Calculations on an O atom (bonded to 2 Ga and 1 Zn; 3.38 Å from the defect) at interstitial H (charge +1; as a hydroxyl; nearest metals Ga at 2.3 Å, In at 2.6 Å, In at 2.7 Å, In at 2.9 Å and In at 2.9 Å) in amorphous InGaZnO_x (In/Ga/Zn molar ratio 2/3/1) with HSE06 on r²SCAN geometries (remark: such values missed their lab check; a learned potential made the glass) yield a ¹⁷O NMR quadrupolar coupling parameter C_Q of 5.64 MHz. With PBEsol on HSE06 geometries, we obtain for Al on Si's site in ZrSiO4 [I41/amd] (charge +1, spin 1, about C2 symmetry, nucleus: O with 1 Si at 1.63 Å and 2 Zr at 2.13 to 2.32 Å, 2.79 Å from the atom with the most spin, mean of 2 alike) (remark: a lower, rearranged state exists; not a gapped ground state in this method) a Fermi contact hyperfine coupling a_iso of ¹⁷O of -1.72 MHz, an anisotropic part b of the ¹⁷O hyperfine interaction (A∥ = a_iso + 2b) of -2.86 MHz, an oxygen-17 quadrupole coupling constant (QCC) of 2.44 MHz and a N↑ − N↓ in the atom's Voronoi cell of 0.046 electrons. Calculations on the etch step *GaF3 + *O + HF(g) + H2O(g) → *GaF3-F + *O-H + H2O(g) (HF splitting its H-F bond over GaF3 and O, with H2O as the proton's relay) on Ga2O3(010) (β phase) with a fluorinated surface of 2.9 terminal and 8.7 bridging F per square nanometre (1.37 nm² supercell) with r²SCAN+rVV10 (remark: not checked against measurements; the product is barely a minimum; the surface is metastable, as it has a lower form) yield a relative energy of the adsorbed product state (separated reactants = 0) of -1.90 eV and a desorption energy E_des of the volatile product of 0.94 eV. Calculations on Si3H8 on NiSi(111) with mixed Ni/Si termination and a dmap precoverage of 1.9 per nm² (1.54 nm² cell, dmap: 1-dimethylamino-2-propoxide) with rev-vdW-DF2 (remark: an adsorbed state may be short-lived; it may split as it lands; the layer has a lower arrangement that the search missed) yield a net Bader charge of the adsorbate of -0.05 e, a work function change upon adsorption, ΔΦ of 0.87 eV and a wavenumber of the stiffest harmonic adsorbate mode of 2181 cm-1. With PBEsol on r²SCAN geometries, we obtain for vacancy-mediated migration of Co in molybdenum disilicide [I4/mmm, tetragonal] (substituting for Si, as a complex with a vacant Si site) (remark: not checked against measurements; a lower resting form in this method isn't counted; an upper bound; activation energies built on it missed their lab check) an activation energy for migration within the (001) plane of 0.54 eV and an upper bound on the barrier to 3D long-range migration, Em of 2.12 eV. With optB88-vdW on rev-vdW-DF2 geometries, we obtain for an ordered monolayer of the thiol C7H8S (R-SH → RS* + ½ H2, R = benzyl) on bare TiN(100) (3.2 molecules per nm², 2 per cell) (remark: not checked against measurements; noisy by about 0.05 eV) a Φ_bare of 3.19 eV. Calculations on a gain peak (mostly the umbrella of CH3 bonded to C) in the infrared difference spectrum (after less before, reacting groups only, field normal to the surface, 20 cm-1 line width) of the step O-H* + SiMe3(NEt2) → O-SiMe2(NEt2)* + CH4 on amorphous SiO2 with a surface OH density of 4.1 nm⁻² (1.5 nm² supercell) with r²SCAN+rVV10 (remark: not checked against measurements; one small patch, and a learned potential made the glass; the product may have lower forms) yield a ΔIIR gained per cell (equal-height single line) of 10 km/mol. With r²SCAN on r²SCAN+rVV10 geometries, we obtain for a free-standing HfO2 slab (parent phase: monoclinic P21/c, orientation: (-111), cation layers: 6) (H2O coverage of 2 per face, 2 Gd in place of Hf and 1 missing O per 44 Å² cell, central-layer dopants) (remark: not checked against measurements; sensitive to the arrangement of H) a magnitude of the doping-induced change in the vacuum-level step of 0.56 eV. Calculations on a surface Si atom (bonded to F and 2 Si, and to C of the adsorbate; 1.3 Å below the adsorbate-free surface's top heavy atom) beside reacted hexafluoroacetylacetone (enol) (inserted into a surface Si-Si bond) on 2×1-reconstructed Si(100) slab with both atoms of every dimer singly F-terminated (areal coverage of 0.85 per square nanometer) with r²SCAN on r²SCAN+rVV10 geometries (remark: other products may be lower) yield a Bader charge on Si in the ground state of 1.44 e and a final-state Bader charge of Si, including the core-hole charge of 0.39 e. With rev-vdW-DF2, we obtain for an ordered monolayer of the alkyne C14H26 (R-C≡CH → RCC* + ½ H2, R = dodecyl) on Al(111) (clean surface) (4.84 molecules/nm², 1 per cell) (remark: not checked against measurements; a thicker slab binds a little more weakly) a per-molecule reaction energy ΔEr (from the uncoated surface and gaseous reactant, ΔEr < 0 favorable) of -1.41 eV and an area-normalised energy of reaction between the uncoated substrate and the vapour (negative when exothermic) of -6.8 eV/nm². With r²SCAN-D4//ωB97X-D3(BJ), we obtain for the dissociation of MoF5(NiPr2) into MoF4(NiPr2) and F in the gas phase (remark: not checked against measurements) a bond cleavage energy at 0 K of 3.76 eV. With LAK on r²SCAN geometries, we obtain for an O atom (bonded to 2 Ga and 1 Zn at 1.81 to 1.97 Å) in amorphous In-Ga-Zn oxide (In:Ga:Zn = 1:3:6) (defect-free, quenched sample 7) (remark: such values missed their lab check; a learned potential made the glass) a ¹⁷O NMR quadrupolar coupling parameter C_Q of 4.25 MHz. Calculations on C on O's site next to Zn on Al's site in α-Al2O3 [R-3c] (charge 0, spin 1/2, about C1 symmetry, nucleus: C with 1 O at 1.57 Å and 3 Al at 1.94 to 2.04 Å, part of the defect and with the most spin) with DD-PBE0 on HSE06 geometries (remark: this charge is never the stable one) yield an A_iso(¹³C) of 69.6 MHz, an anisotropic ¹³C HFC A_aniso (A∥ = A_iso + 2A_aniso) of 72.0 MHz and a N↑ − N↓ in the atom's Voronoi cell of 0.696 electrons. Calculations on a Zn atom (bonded to 4 O; to 5 O without the defect; 2.68 Å from the defect) at interstitial H (charge -1; as H on metal; nearest metals Zn at 1.6 Å, Zn at 1.8 Å, Zn at 2.7 Å, Zn at 3.0 Å and Ga at 3.1 Å) in amorphous InGaZnO_x (In/Ga/Zn molar ratio 1/1/4) with HSE06 on r²SCAN geometries (remark: such values missed their lab check; a learned potential made the glass; usually not the lowest form at this charge) yield a ⁶⁷Zn C_Q of -23.9 MHz. Calculations on an O atom (in CH4AlO; bonded to H and Al, and to La of the surface; accepting 2 H bonds from O) of the adsorbed product of the step O-AlMe2* + H2O → O-AlMe(OH)* + CH4 (earlier: AlMe3 monomer binds at O-H and loses Me as CH4) on hydroxylated hexagonal La2O3(0001), with 10.0 OH per nm² (coverage 0.83 per nm²) with HSE06 ΔSCF on r²SCAN+rVV10 geometries (remark: its lab check passed, but had no case like this; one of several forms of this termination; the surface is metastable, as it has a lower form; the product may have lower forms; a little less sure, as it converged slowly) yield an O 1s binding energy (referenced to the vacuum level of the adsorbate-free surface, calibrated to one measured line) of 535.87 eV. With RPBE ΔSCF on r²SCAN+rVV10 geometries, we obtain for an I atom (bonded to H, and to 2 Mo of the surface) of intact adsorbed HI on bare Mo(110) (coverage 0.89 per nm²) (remark: not checked against measurements; at best metastable, as a reacted form is lower) a BE(I 3d5/2) + Φ(adsorbate-free surface) − BE(I 3d5/2, I bonded to H in HI gas) of -2.17 eV. With r2SCAN, we obtain for Ta in solid solution in niobium nitride [P-6m2, hexagonal] (rich limits from the elemental reference phases or the onset of spontaneous vacancy formation, neglecting secondary compound phases) (remark: this method missed its lab check) an activation energy for Nb-vacancy-mediated diffusion at equilibrium under Nb-rich conditions, referenced to the most stable site of 6.84 eV and an activation energy for Nb-vacancy-mediated diffusion at equilibrium under N-rich conditions, referenced to the most stable site of 4.19 eV. With r²SCAN on r²SCAN+rVV10 geometries, we obtain for an F atom (in F2N; bonded to N; F-N 1.39 Å) of reacted NF3 (split into F2N (on N) and F (on Hf)) on aminated monoclinic HfO2(001) with 3.8 × 10¹⁴ cm⁻² bridging NH2 and 3.8 × 10¹⁴ cm⁻² bridging OH (areal coverage of 0.95 per square nanometer) (remark: the surface is metastable, as it has a lower form; other products may be lower) a Bader charge on F in the ground state of -0.34 e. Calculations on the (Na_{Zn}–N_{O}) defect complex in wurtzite zinc oxide [P63mc, hexagonal] (charge +2, spin 1, about C1 symmetry, nucleus: Zn with 3 O at 1.92 to 1.94 Å and 1 N at 2.10 Å, 2.1 Å from the atom with the most spin) with HSE06 yield a CQ(⁶⁷Zn) of 34.7 MHz, an EFG asymmetry (Vxx − Vyy)/Vzz of 0.17, a N↑ − N↓ in the atom's Voronoi cell of 0.053 electrons, a s-orbital spin population in the atom's PAW sphere of 0.003 electrons, a p-projected spin magnetization within the atom's PAW sphere of 0.021 electrons and a d contribution to the site's PAW-sphere spin magnetisation of 0.026 electrons. With ωB97M-V/SMD//B3LYP-D4, we obtain for the first transition state in the aqueous cleavage of the Si-N bond of Si(OH)3-N(SiH3)2 (a cluster model of silicon nitride) by water (helped by acetic acid) (3 further explicit waters, etchant at 1 mol/L, associative path; at this point: Si-O forms) a Wiberg bond index of the Si–N bond to the leaving group of 0.50, an IAO-derived charge of the silicon center of 1.86 e, a leaving-nitrogen IAO charge of -1.11 e and a Si-O WBO (bond being formed) of 0.20. Calculations on the reaction Si-Si + HBr → Si-Br + H-Si of one molecule with one Si-Si bond in amorphous hydrogenated silicon carbide (a-SiC:H) containing 42 at.% hydrogen (Si40C44H60 model) (search over bonds of this kind, lowest result) with PBE0-D3(BJ) on r²SCAN+rVV10 geometries (remark: the same calculation in r2SCAN+rVV10 missed its lab check on reaction energies; the glass is a bond-switching model) yield an overall reaction energy from the free gas molecule and guest-free glass to the product (negative if downhill) of -0.50 eV. Calculations on S at a vacancy trap on the Al sublattice of ScAl [Pm-3m, cubic] (S with 1 Al and 4 Sc neighbors) with r²SCAN+rVV10 on rescaled r²SCAN geometries (remark: not checked against measurements) yield an interstitial S–vacancy binding energy without zero-point correction (positive = attractive) of 1.50 eV and a zero-point-corrected vacancy binding energy E_bind of interstitial S (ZPE from r2SCAN, positive when binding is favorable) of 1.51 eV. Calculations on interstitial Ar in HfZrO4 [Cmmm] with DD-RSH-CAM (remark: the carriers may be the host's own; a lower state may be missing; the guest may have taken a host atom's site; this method missed its lab check) yield a transition level ε(2+/0) measured from the VBM of 2.62 eV and a transition level ε(2+/0) measured down from the CBM of 3.90 eV. Calculations on the reaction Al(CH3)F2* → AlF2* + CH3* on Al-terminated Ni2Al3(10-11) with optB88-vdW//rev-vdW-DF2 (remark: this method puts whole depositions too far uphill) yield a ΔE_rxn (species adsorbed separately) of 0.42 eV.